Re single atom on a free-standing 1H-TaS$_2$ monolayer with a single O-for-S substitution in the top S layer, where it lands from below | rev-vdW-DF2 (remark: the same calculation in r2SCAN+rVV10 missed its lab check) | height relative to the layer mid-plane (negative below): -1.67 Å
Pb single atom on a free-standing 1H-TaS$_2$ monolayer with a single O-for-S substitution in the top S layer, at the transition state for passing through | rev-vdW-DF2 | height relative to the layer mid-plane (negative below): 0.88 Å | electrons lost by Pb according to Bader charge analysis: 0.46 e | Hirshfeld magnetic moment of Pb: 0.00 Bohr magnetons | total magnetisation: 0.0 Bohr magnetons | distance of closest approach between Pb and S atoms: 2.58 Å | distance of closest approach between Pb and Ta atoms: 2.94 Å
Sc/1T-PtS$_2$ monolayer with one upper-face S monovacancy (one Sc atom, no substrate), where it lands from above | r2SCAN+rVV10 (remark: this method missed its lab check) | height relative to the layer mid-plane (negative below): 1.40 Å
one Nb atom on a substrate-free GaSe single layer with an isolated Se vacancy in the uppermost Se plane, at the transition state for passing through | r2SCAN+rVV10 | height relative to the layer mid-plane (negative below): -3.93 Å | electrons lost by Nb according to Bader charge analysis: 0.85 e | distance of closest approach between Nb and Se atoms: 2.58 Å | distance of closest approach between Nb and Ga atoms: 2.79 Å | deformation energy of the sheet: 0.87 eV
Zr single atom on a free-standing 1H-MoTe$_2$ monolayer with a single O-for-Te substitution in the top Te layer, at the transition state for passing through | r2SCAN+rVV10 | height relative to the layer mid-plane (negative below): -2.80 Å | electrons lost by Zr according to Bader charge analysis: 1.20 e | distance of closest approach between Zr and Te atoms: 2.65 Å | distance of closest approach between Zr and Mo atoms: 2.83 Å | deformation energy of the sheet: 2.19 eV
one C atom on free-standing monolayer h-BN with a Stone–Wales defect, the relaxed defect's two sides differ, and one is called the upper, where it lands from above | r2SCAN+rVV10 (remark: bonds of the sheet break open; the atom heals the defect) | height above the mid-plane of the sheet: 0.05 Å | atoms-in-molecules (Bader) charge of the carbon atom: -1.02 e | on-site magnetic moment of C within the PAW radius: 0.13 Bohr magnetons | smallest separation between the guest carbon and any nitrogen atom of the host sheet: 1.37 Å | smallest separation between the guest carbon and any boron atom of the host sheet: 1.50 Å | maximum displacement d$_{max}$ of any atom in the sheet: 1.70 Å
one Ca atom on free-standing monolayer 1H-WS2 with two neighbouring S vacancies in the upper face, at the transition state for passing through | r2SCAN+rVV10 | height relative to the layer mid-plane (negative below): -0.15 Å | electrons lost by Ca according to Bader charge analysis: 1.21 e | Hirshfeld magnetic moment of Ca: 0.01 Bohr magnetons | total magnetisation: 0.0 Bohr magnetons | distance of closest approach between Ca and S atoms: 2.55 Å | distance of closest approach between Ca and W atoms: 2.61 Å
Nb adatom on free-standing 1L 1H-MoSe$_2$ with a V_Mo + 3V_Se defect complex of adjacent sites, cut from the upper face, at the transition state for passing through | r2SCAN+rVV10 | height relative to the layer mid-plane (negative below): 0.20 Å | electrons lost by Nb according to Bader charge analysis: 1.21 e | Hirshfeld magnetic moment of Nb: 0.14 Bohr magnetons | total magnetisation: 1 Bohr magnetons | distance of closest approach between Nb and Se atoms: 2.52 Å | distance of closest approach between Nb and Mo atoms: 2.77 Å
lone strontium atom on a free-standing one-layer 1H-MoTe$_2$ membrane with one missing Te atom in the top face, at the transition state for passing through | r2SCAN+rVV10 | height relative to the layer mid-plane (negative below): -2.49 Å | electrons lost by Sr according to Bader charge analysis: 1.40 e | Hirshfeld magnetic moment of Sr: 0.00 Bohr magnetons | total magnetisation: 0.0 Bohr magnetons | distance of closest approach between Sr and Te atoms: 2.87 Å | distance of closest approach between Sr and Mo atoms: 3.62 Å